Computed values

With PET-OMAD-S (machine-learned potential), we obtain for CuAu-ordered Ga2AsP in P-4m2 a shear modulus (Hill average) of 40.70 GPa, a Young's modulus (Hill average) of 102.7 GPa, an elastic constant C11 of 134.9 GPa, an elastic constant C12 of 27.62 GPa, an elastic constant C13 of 53.23 GPa and an elastic constant C33 of 106.5 GPa.
With PET-OMAD-S (machine-learned potential), we obtain for alpha-CTa₂ (pressurized to 9 GPa) a shear modulus (Hill average) of 122.9 GPa, a Young's modulus (Hill average) of 320.7 GPa, an elastic constant C11 of 484.7 GPa, an elastic constant C12 of 143.4 GPa, an elastic constant C13 of 180.7 GPa and an elastic constant C33 of 484.5 GPa.